CCSD(T) with measured sublimation enthalpies and rev-vdW-DF2's formation energy of the solid run on reaction Ti(CH3)Cl3(g) + Si2H6(g) → TiSi2(s) + H2(g) + CH4(g) + 3 HCl(g) finished: ΔH_298K for the reaction = 0.16 eV
ωB97M-V with measured sublimation enthalpies run on reaction of Ir(CH₂CHCH₂)(CO)₃(g) with 9 H₂O(g) to give Ir(s), 6 CO₂(g) and 23/2 H₂(g) (remark: this method missed its lab check) finished: ΔH_298K for the reaction = 2.12 eV